- LiAcSi [P63/mmc]: DFT (r2SCAN) Im ε_inter at ħω = 3 eV 9.8, Im ε_inter at ħω = 5 eV 6.7
- La2Mn2Ni15 [R-3m]: DFT (r2SCAN) plasma energy 2.78 eV, r.m.s. Fermi speed 2.31 ×10⁵ m/s, interconnect figure of merit ρλ 18.9 ×10⁻¹⁶ Ω m², plasma frequency along the direction where it is lowest 2.73 eV, highest plasma frequency ωp in any direction 2.87 eV, ρ0λ along the best axis 16.8 ×10⁻¹⁶ Ω m²
- monoclinic Ba2BiIr3O12 [C2/m]: DFT (r2SCAN) number of electrons in occupied 5d states per Ir atom 6.2, occupied Ir 5d band center relative to the Fermi level -4.46 eV, number of electrons in occupied 2p states per O atom 4.9, occupied O 2p band center relative to the Fermi level -3.49 eV
- NbFe4Pt5 [P4/mmm]: DFT (r2SCAN) highest spin moment in any atom-centred sphere 3.31 μ_B